First-principles data

SiF3CH2CH3 + Zn(C2H5)2 → SiF2(CH2CH3)2 + Zn(C2H5)F (gas-phase ligand exchange)
functional: transition-state theory with Eckart tunneling on ωB97M-V//ωB97X-D3(BJ)
remark: not checked against measurements
log10(k_∞/cm³ molecule⁻¹ s⁻¹) at 100 °C: -30.1
log10(k_∞/cm³ molecule⁻¹ s⁻¹) at 200 °C: -27.1
log10(k_∞/cm³ molecule⁻¹ s⁻¹) at 300 °C: -25.2
log10(k_∞/cm³ molecule⁻¹ s⁻¹) at 400 °C: -23.7

the gas-phase ligand exchange RuCl4 + SiH2Cl2 → RuHCl3 + SiHCl3
functional: CCSD(T)//ωB97X-D3(BJ)
remark: not checked against measurements; a ground state's spin is unsure; its basis overbinds saddles with such heavy atoms, so the barrier is probably too low
activation enthalpy at 298 K relative to the separated reactants on the singlet surface: 54.9 kJ/mol

reaction Ir(cod)(Cp)* → Ir(cod)* + (Cp)* on Ir(111) precovered with 5.6 CO per nm², 1.61 nm² cell, cod: 1,5-cyclooctadiene
functional: r²SCAN+rVV10//rev-vdW-DF2
remark: the same calculation in rev-vdW-DF2 missed its lab check on clean surfaces' barriers; the path may rise further; any barrier to entering the layer is left out; only an estimate, as no saddle converged
apparent activation energy relative to the gas-phase reactant: -0.97 eV

clean Rh(111), Al atom (bonded to N, and to 3 Rh of the surface) of intact adsorbed AlH3(NMe3), adsorbate coverage of 1.01 per nm²
functional: r²SCAN on r²SCAN+rVV10 geometries
remark: partly dissociated, with a bond stretched by over 18%
Bader atomic charge q(Al) in the electronic ground state: 2.19 e
Bader charge on Al in the core-hole state, including the charge of the hole: 1.55 e
extra electrons in the adsorbate's Bader volumes with the core hole relative to the ground state (overestimate of charge transfer): 1.58